a-SiO2 (4.1 OH/nm²), reaction O-H* + Ru(EtCp)2 → O-Ru(EtCp)* + EtCpH (Ru(EtCp)2 = bis(ethylcyclopentadienyl)ruthenium) at a full inhibitor layer of 1,2,4-triazole (bound by triazole + OH* → C2H2N3* + H2O; 3.4 per nm²), less one molecule per cell,, 1.45 nm² supercell, gas pressure 10 Pa; transition-state theory on ωB97M-V//r2SCAN+rVV10 (remark: not checked against measurements; one patch of a glass that a learned potential made; the slab has a lower form; with estimated vibrations); activation energy for reaction out of the adsorbed state from the Arrhenius equation at 250 °C 2.40 eV; log10 of the rate constant from the adsorbed state in s⁻¹ at 250 °C -12.1; log10(k_rev/s⁻¹) at 250 °C 4.1; E_a for desorption of the gaseous product (Arrhenius, 250 °C) 1.15 eV; log10 k in s⁻¹ for the product desorption step at 250 °C 6.7; decadic logarithm of the reaction probability per incident molecule at 250 °C -22.0